DFT results

Formula & Symmetry & Case & Functional & Arsenic-75 quadrupolar coupling constant C$_Q$ [MHz] & ∫(ρ↑ − ρ↓) dV over the atom's Voronoi cell [electrons] \\
\hline
wurtzite GaN & P63mc & As on N's site next to a vacancy of Ga, charge -2, spin 1/2, about Cs symmetry, nucleus: As with 3 Ga at 2.36 to 2.37 Å, part of the defect and with the most spin & PBEsol on HSE06 geometries & 142 & 0.288 \\